Within PBE, AlAsIn2P2 (#119) is found to have a C13 of 47.23 GPa, a C33 of 90.32 GPa and a C44 of 41.65 GPa.
Al2N5Sc2Y (#166) was studied in PBEsol, where its C13 equals 97.40 GPa, its C33 equals 458.6 GPa, its C44 equals 128.8 GPa, its ν_VRH equals 0.240, its longitudinal wave velocity of the polycrystalline aggregate equals 9.110 km s⁻¹ and its vt (polycrystal) equals 5.329 km s⁻¹.